DFT results

Within r2SCAN meta-GGA, the (11-20) surface of La4InGa3 in R-3m (10.6 Å film) (remark: doubtful: the cells may differ in a second way, such as a distortion that only some of them made, so their differences needn't come from the stated change) is found to have a surface energy of 0.86 J/m^2.